First-principles data

Compound	Space group	System	Functional	Outer atoms move out from slab middle (Hg) [Å]
BaHg	Pm-3m	(100) surface, ending in half a plane of Hg over Ba	r2SCAN	-0.24